Simulation summary

Task: estimate the N12 result for AlCs$_2$F$_5$ (#123).
Answer: calculated maximum gap around the Fermi energy 6.431 eV and calculated E$_{LUMO}$ − E$_{HOMO}$ 6.431 eV

Q: What does r2SCAN give for YbAgGe (P-62m)?
A: The Voigt–Reuss–Hill shear modulus is 36.41 GPa, the modulus of elasticity (Hill average) is 94.16 GPa, the single-crystal elastic constant C11 is 113.3 GPa, the single-crystal elastic constant C12 is 48.81 GPa, the single-crystal elastic constant C13 is 62.39 GPa and the single-crystal elastic constant C33 is 109.0 GPa.
In the lab, YbAgGe (P-62m) shows a C11 of 61.8 GPa (hexagonal, single crystal, 4.2 K, zero field, ultrasonic phase comparison) and a C33 of 39.7 GPa (ZrNiAl type, single crystal, 4.2 K, ultrasonic phase comparison).